* PtYb2Ge6 (No. 38): r2SCAN 5d orbital population per Yb atom (occupied states) 2.0, barycentre of the filled part of the Yb 5d band referenced to the Fermi energy -3.95 eV, 4f orbital population per Yb atom (occupied states) 13.7, barycentre of the filled part of the Yb 4f band referenced to the Fermi energy -0.35 eV, 5d orbital population per Pt atom (occupied states) 8.9, barycentre of the filled part of the Pt 5d band referenced to the Fermi energy -4.25 eV
* HfZnSr2Se5 (No. 36): r2SCAN+rVV10 3d orbital population per Zn atom (occupied states) 10, normalized first moment of the occupied Zn 3d projected density of states about the VBM -6.46 eV, 5d orbital population per Hf atom (occupied states) 2.6, 4p orbital population per Se atom (occupied states) 5.0, normalized first moment of the occupied Se 4p projected density of states about the VBM -2.20 eV
* InSrRbTe3 (No. 63): r2SCAN+rVV10 4p orbital population per Rb atom (occupied states) 6.0, normalized first moment of the occupied Rb 4p projected density of states about the VBM -11.01 eV, 5s orbital population per In atom (occupied states) 1.1, normalized first moment of the occupied In 5s projected density of states about the VBM -5.78 eV, 5p orbital population per In atom (occupied states) 1.9, 5s orbital population per Te atom (occupied states) 1.8
* NiFe12Ge3 (No. 221): r2SCAN 3d orbital population per Fe atom (occupied states) 6.8, barycentre of the filled part of the Fe 3d band referenced to the Fermi energy -2.68 eV, 3d orbital population per Ni atom (occupied states) 8.9, barycentre of the filled part of the Ni 3d band referenced to the Fermi energy -1.95 eV, 4s orbital population per Ge atom (occupied states) 1.5, barycentre of the filled part of the Ge 4s band referenced to the Fermi energy -10.04 eV
* InHg3AsSCl4 (No. 186): r2SCAN+rVV10 5d orbital population per Hg atom (occupied states) 9.9, normalized first moment of the occupied Hg 5d projected density of states about the VBM -5.85 eV, 5s orbital population per In atom (occupied states) 0.8, normalized first moment of the occupied In 5s projected density of states about the VBM -7.52 eV, 5p orbital population per In atom (occupied states) 1.4, 4s orbital population per As atom (occupied states) 1.9
* TmPt2Sn (P63/mmc): r2SCAN 5d orbital population per Tm atom (occupied states) 2.1, barycentre of the filled part of the Tm 5d band referenced to the Fermi energy -2.99 eV, 5d orbital population per Pt atom (occupied states) 9.0, barycentre of the filled part of the Pt 5d band referenced to the Fermi energy -3.46 eV, 5s orbital population per Sn atom (occupied states) 1.3, barycentre of the filled part of the Sn 5s band referenced to the Fermi energy -8.26 eV
* Ga2NiMgBa (No. 123): r2SCAN 5p orbital population per Ba atom (occupied states) 5.9, barycentre of the filled part of the Ba 5p band referenced to the Fermi energy -13.74 eV, 3d orbital population per Ni atom (occupied states) 8.9, barycentre of the filled part of the Ni 3d band referenced to the Fermi energy -2.55 eV, 4s orbital population per Ga atom (occupied states) 1.5, barycentre of the filled part of the Ga 4s band referenced to the Fermi energy -6.25 eV
* Al9Cr2Ca (No. 191): r2SCAN 3d orbital population per Cr atom (occupied states) 5.4, barycentre of the filled part of the Cr 3d band referenced to the Fermi energy -1.96 eV, 3p orbital population per Al atom (occupied states) 2.2, barycentre of the filled part of the Al 3p band referenced to the Fermi energy -3.80 eV
* Cr2Sr5N6 (No. 15): r2SCAN 3d orbital population per Cr atom (occupied states) 4.4, normalized first moment of the occupied Cr 3d projected density of states about the VBM -3.55 eV, 2p orbital population per N atom (occupied states) 4.5, normalized first moment of the occupied N 2p projected density of states about the VBM -3.61 eV
* PuUBa2O6 (No. 87): r2SCAN+U 6d orbital population per Pu atom (occupied states) 1.2, normalized first moment of the occupied Pu 6d projected density of states about the VBM -4.50 eV, 5f orbital population per Pu atom (occupied states) 5.3, normalized first moment of the occupied Pu 5f projected density of states about the VBM -0.42 eV, 2p orbital population per O atom (occupied states) 4.8, normalized first moment of the occupied O 2p projected density of states about the VBM -3.92 eV
* C16H12BrMnN2O3S (P-1): r2SCAN+rVV10 2p orbital population per C atom (occupied states) 2.6, normalized first moment of the occupied C 2p projected density of states about the VBM -5.51 eV, 2p orbital population per O atom (occupied states) 4.4, normalized first moment of the occupied O 2p projected density of states about the VBM -6.52 eV, 3p orbital population per S atom (occupied states) 3.9, normalized first moment of the occupied S 3p projected density of states about the VBM -2.94 eV
* Rh4La2Ge3P (No. 115): r2SCAN 4s orbital population per Ge atom (occupied states) 1.4, barycentre of the filled part of the Ge 4s band referenced to the Fermi energy -9.19 eV, 4p orbital population per Ge atom (occupied states) 2.7, barycentre of the filled part of the Ge 4p band referenced to the Fermi energy -3.43 eV, 3p orbital population per P atom (occupied states) 3.5, barycentre of the filled part of the P 3p band referenced to the Fermi energy -4.16 eV
* Tl2SbI5 (No. 12): r2SCAN+rVV10 6s orbital population per Tl atom (occupied states) 2.0, normalized first moment of the occupied Tl 6s projected density of states about the VBM -4.60 eV, 6p orbital population per Tl atom (occupied states) 0.9, 5s orbital population per Sb atom (occupied states) 1.9, normalized first moment of the occupied Sb 5s projected density of states about the VBM -8.58 eV, 5p orbital population per Sb atom (occupied states) 2.5
* AuPdW (No. 129): r2SCAN 5d orbital population per W atom (occupied states) 4.9, barycentre of the filled part of the W 5d band referenced to the Fermi energy -3.12 eV, 4d orbital population per Pd atom (occupied states) 9.2, barycentre of the filled part of the Pd 4d band referenced to the Fermi energy -3.58 eV, 5d orbital population per Au atom (occupied states) 9.7, barycentre of the filled part of the Au 5d band referenced to the Fermi energy -4.26 eV
* AgCuRh2Sc4 (No. 166): r2SCAN 4d orbital population per Ag atom (occupied states) 9.7, barycentre of the filled part of the Ag 4d band referenced to the Fermi energy -5.75 eV
* Ru6MnNb5 (No. 71): r2SCAN 4d orbital population per Nb atom (occupied states) 4.0, barycentre of the filled part of the Nb 4d band referenced to the Fermi energy -3.41 eV, 3d orbital population per Mn atom (occupied states) 5.5, barycentre of the filled part of the Mn 3d band referenced to the Fermi energy -3.15 eV, 4d orbital population per Ru atom (occupied states) 7.3, barycentre of the filled part of the Ru 4d band referenced to the Fermi energy -3.31 eV
* PaBa2Rb3O6 (No. 12): r2SCAN 5f orbital population per Pa atom (occupied states) 1.5, normalized first moment of the occupied Pa 5f projected density of states about the VBM -0.99 eV, 2p orbital population per O atom (occupied states) 5.1, normalized first moment of the occupied O 2p projected density of states about the VBM -1.16 eV
* ZnPd6La (No. 123): r2SCAN 5d orbital population per La atom (occupied states) 2.2, barycentre of the filled part of the La 5d band referenced to the Fermi energy -2.76 eV, 4f orbital population per La atom (occupied states) 0.3, barycentre of the filled part of the La 4f band referenced to the Fermi energy -2.18 eV, 4d orbital population per Pd atom (occupied states) 9.4, barycentre of the filled part of the Pd 4d band referenced to the Fermi energy -2.43 eV
* NpCeSr2As4 (No. 10): r2SCAN+rVV10 5d orbital population per Ce atom (occupied states) 2.2, 4f orbital population per Ce atom (occupied states) 1.0, normalized first moment of the occupied Ce 4f projected density of states about the VBM -0.61 eV, 6d orbital population per Np atom (occupied states) 2.4, 5f orbital population per Np atom (occupied states) 3.9, normalized first moment of the occupied Np 5f projected density of states about the VBM -0.90 eV
* SnIn3Ca2 (No. 25): r2SCAN 5s orbital population per In atom (occupied states) 1.3, barycentre of the filled part of the In 5s band referenced to the Fermi energy -5.75 eV, 5p orbital population per In atom (occupied states) 2.4, barycentre of the filled part of the In 5p band referenced to the Fermi energy -2.80 eV, 5s orbital population per Sn atom (occupied states) 1.5, barycentre of the filled part of the Sn 5s band referenced to the Fermi energy -7.43 eV
* C10H24Br2GeP2 (No. 15): r2SCAN+rVV10 4s orbital population per Ge atom (occupied states) 1.8, normalized first moment of the occupied Ge 4s projected density of states about the VBM -5.77 eV, 4p orbital population per Ge atom (occupied states) 2.2, 2p orbital population per C atom (occupied states) 3.4, 3p orbital population per P atom (occupied states) 2.8, 1s orbital population per H atom (occupied states) 0.7
* HfNiSb (F-43m): r2SCAN 5p orbital population per Sb atom (occupied states) 3.7, barycentre of the filled part of the Sb 5p band referenced to the Fermi energy -5.01 eV
* HgTl2I8 (No. 12): r2SCAN+rVV10 5d orbital population per Hg atom (occupied states) 10, normalized first moment of the occupied Hg 5d projected density of states about the VBM -6.18 eV, 6s orbital population per Tl atom (occupied states) 1.3, normalized first moment of the occupied Tl 6s projected density of states about the VBM -6.31 eV, 6p orbital population per Tl atom (occupied states) 1.6, 5p orbital population per I atom (occupied states) 5.2
* Ba4Re2O9(BO3) (Cm): r2SCAN 5p orbital population per Ba atom (occupied states) 5.9, normalized first moment of the occupied Ba 5p projected density of states about the VBM -12.76 eV, 5d orbital population per Re atom (occupied states) 3.9, normalized first moment of the occupied Re 5d projected density of states about the VBM -6.83 eV, 2p orbital population per B atom (occupied states) 1.0, normalized first moment of the occupied B 2p projected density of states about the VBM -5.74 eV